Formula & Space group & Functional & Largest screened d-shell local moment in the paramagnetic phase [μB] & Maximum short-time (τ = 0) d-shell moment [μB] & Quasiparticle mass renormalisation \\
\hline
TaRuNi4 & F-43m & PBEsol+DMFT & 0.269 & 1.536 & 1.589 \\